formula  space group  theory  volume [Å³ per atom]
hexagonal Sc$_2$MnIr$_3$  P6$_3$/mmc  r²SCAN  16